r²SCAN with independent particles and HSE06's gap, where absorption reaches 1 per μm run on Mg2SbN3 (C2/m) (remark: by direct transitions alone, 0.21 eV above the indirect gap) finished: photon energy at which absorption reaches 1 per μm = 3.67 eV
r²SCAN+rVV10 with independent particles and HSE06's gap, where absorption reaches 1 per μm run on CaZn2N2 (P-3m1) finished: photon energy at which absorption reaches 1 per μm = 1.98 eV
r²SCAN with independent particles and HSE06's gap, where absorption reaches 1 per μm run on AgSnF7 (Cm) (remark: by direct transitions alone, 0.35 eV above the indirect gap) finished: photon energy at which absorption reaches 1 per μm = 2.53 eV
r²SCAN+rVV10 with independent particles and HSE06's gap, where absorption reaches 1 per μm run on NbOClF (C2), gap: HSE06, wavelength: 459, thickness: 500 (remark: by direct transitions alone, 0.27 eV above the indirect gap) finished: photon energy at which absorption reaches 1 per μm = 2.00 eV